Simulation summary

The point defect Zn<sub>Ga</sub> (10-fold site) in cubic FeGa<sub>3</sub>Sc (space group #221) (1-in-18 replacement) was studied in PBEsol+DMFT, where its maximum long-time d-shell magnetic moment in the paramagnetic phase equals 0.659 μB and its maximum equal-time d-shell moment equals 1.882 μB. a chalcopyrite CdSb<sub>2</sub>Sn(110) slab (13.8-Å-thick slab) was studied in r2SCAN, where its surface energy γ equals 0.46 J m⁻². Within r²SCAN+SOC, the (100) surface of YTaGe (space group P4/nmm) (8.0 Å film) is found to have a density of states within about 0.2 eV of the Fermi energy of 0.702 states/eV per atom. Within r²SCAN+rVV10, a nanosheet of monoclinic S<sub>5</sub>Se<sub>5</sub>Sn<sub>4</sub>Ta (space group #8) (1 layer thick) is found to have an E<sub>form</sub> of -0.53 eV/atom. Within r2SCAN, the point defect Ta<sub>W</sub> in hexagonal CN<sub>3</sub>NbW<sub>3</sub> (space group #187) (1-in-9 replacement) is found to have a unit-cell parameter a of 5.817 Å, a c lattice constant of 2.847 Å, an average bond length at the dopant site (6 nearest neighbors) of 2.205 Å and a change in average atomic volume of 0.539 %. a trigonal IrLa<sub>2</sub>(10-10) slab (space group #164) (14.6-Å-thick slab) was studied in PBEsol, where its density of states within about 0.2 eV of the Fermi energy equals 1.033 states/eV per atom. orthorhombic GePtS (space group #29) was studied in PBEsol, where its E<sub>form</sub> equals -0.68 eV/atom. Within MS1, the (11-20) surface of BaCaAu2As2 (space group P-3m1) (4.5 Å film) (remark: doubtful: it includes the strain energy of another functional's geometry) is found to have a surface energy γ of 0.78 J m⁻². an orthorhombic BaNOY(010) slab (space group #29) (8.4-Å-thick slab) was studied in HSE06, where its surface energy γ equals 0.36 J m⁻². Within LDA, a neutral Ga-on-In antisite (site 2 of 3) in In2GaPAs2 (space group P1) (36-atom cell, from the pure elements) (remark: doubtful: it includes the strain energy of another functional's geometry) is found to have a formation energy of -0.04 eV. Within r2SCAN, the point defect P<sub>Zn</sub> in sanmartinite (O<sub>4</sub>WZn) (1-in-8 replacement) is found to have a total magnetic moment per cell of 1 μB. The neutral point defect V<sub>Ti</sub> (site 1 of 3) in tetragonal CoCu<sub>3</sub>Ti<sub>4</sub> (space group #107) (32-atom supercell) was studied in HSE06, where its density of states within about 0.4 eV of the Fermi energy equals 0.586 states/eV per atom. a tetragonal PtRh<sub>2</sub>(101) slab (space group #139) (10.5-Å-thick slab) was studied in r2SCAN, where its density of states within about 0.2 eV of the Fermi energy equals 1.513 states/eV per atom. The neutral point defect V<sub>Ni</sub> (site 8 of 8) in gamma-Ni<sub>31</sub>Si<sub>12</sub> (43-atom supercell) was studied in AM05, where its density of states within about 0.4 eV of the Fermi energy equals 0.696 states/eV per atom. Within r2SCAN, the neutral point defect B<sub>i</sub> in orthorhombic CuRu<sub>4</sub>Ta<sub>3</sub> (space group #47) (32-atom supercell) is found to have a density of states within about 0.4 eV of the Fermi energy of 0.507 states/eV per atom. Within DD-RSH-CAM, the point defect Co<sub>Ge</sub> in rutile GeO<sub>2</sub> (space group #136) (1-in-8 replacement) (remark: doubtful) is found to have a calculated widest DOS gap near the Fermi level E<sub>F</sub> of 3.042 eV. In the lab, undoped GeO2 (rutile, P42/mnm) shows a band gap of 4.68 eV. Within r2SCAN, a neutral C vacancy (site 3 of 6) in Hf3ZrC3N (space group Cm) (48-atom cell) is found to have a density of states within about 0.4 eV of the Fermi energy of 0.177 states/eV per atom. The point defect Zn<sub>Ta</sub> in wolframite InO<sub>4</sub>Ta (1-in-4 replacement) was studied in r2SCAN, where its total magnetic moment per cell equals 3 μB and its maximum atom-resolved spin moment equals 0.822 μB. Within HSE06, the neutral point defect V<sub>Se</sub> in rhombohedral InNi<sub>3</sub>Se<sub>2</sub>Sn (space group #166) (28-atom supercell) is found to have a density of states within about 0.4 eV of the Fermi energy of 0.354 states/eV per atom. Within rVV10, monoclinic S<sub>4</sub>Se<sub>4</sub>Sn<sub>3</sub>Ta (space group #10) is found to have a density of states within about 0.4 eV of the Fermi energy of 0.213 states/eV per atom. The point defect Sc<sub>Y</sub> (next to 2 Cu, 3 S and 1 Se) in monoclinic CuS<sub>2</sub>SeY<sub>4</sub> (space group #10) (1-in-16 replacement) was studied in PBEsol, where its substitutional energy equals 0.37 eV. Bi substituting for Si (site 6 of 7) in Si7C3Ge4 (space group P1) (1 in 14) was studied in r2SCAN, where its unit-cell parameter a equals 3.612 Å, its lattice parameter b equals 6.245 Å, its c lattice constant equals 10.83 Å, its average bond length at the dopant site (3 nearest neighbors) equals 2.459 Å and its change in average atomic volume equals 4.536 %. A sheet of Y2CBr2 (space group R-3m) (2 layers) was studied in HSE06+D3, where its m<sub>e</sub>* equals 0.37 m₀. Within HSE06, a tetragonal MnRh<sub>4</sub>Ti<sub>5</sub>(101) slab (space group #123) (5.8-Å-thick slab) (remark: doubtful: it includes the strain energy of another functional's geometry) is found to have a surface energy γ of 2.67 J m⁻².